First-principles data

Crystal	Space group	Functional	Result
C13H18ClNO	P-1	r2SCAN + SOC	valence-band spin-splitting energy 0.00 meV; valence-band spin-splitting constant 0.00 eV Å; spin splitting of the conduction band 0.00 meV; k-linear conduction-band spin-splitting coefficient 0.00 eV Å
LaZr3F15	R3m	r2SCAN + SOC	valence-band spin-splitting energy 0.00 meV; spin splitting of the conduction band 18 meV
AlNO2Zn2	Cmc21	r2SCAN + SOC	valence-band spin-splitting energy 2 meV; spin splitting of the conduction band 0.00 meV
AsBiSb2Sr6	P21/c	r2SCAN + SOC	valence-band spin-splitting energy 0.00 meV; valence-band spin-splitting constant 0.00 eV Å; spin splitting of the conduction band 0.00 meV; k-linear conduction-band spin-splitting coefficient 0.00 eV Å
HgI4Zr2	C2/m	r2SCAN + SOC	valence-band spin-splitting energy 0.00 meV; valence-band spin-splitting constant 0.00 eV Å; spin splitting of the conduction band 0.00 meV; k-linear conduction-band spin-splitting coefficient 0.00 eV Å
AuPbRbS2	Cmme	r2SCAN + SOC	valence-band spin-splitting energy 0.00 meV; valence-band spin-splitting constant 0.00 eV Å; spin splitting of the conduction band 0.00 meV; k-linear conduction-band spin-splitting coefficient 0.00 eV Å
LiAlCl4	P21/c	r2SCAN + SOC	valence-band spin-splitting energy 0.00 meV; valence-band spin-splitting constant 0.00 eV Å; spin splitting of the conduction band 0.00 meV; k-linear conduction-band spin-splitting coefficient 0.00 eV Å
BF5Li2	I41/amd	r2SCAN + SOC	valence-band spin-splitting energy 0.00 meV; valence-band spin-splitting constant 0.00 eV Å; spin splitting of the conduction band 0.00 meV; k-linear conduction-band spin-splitting coefficient 0.00 eV Å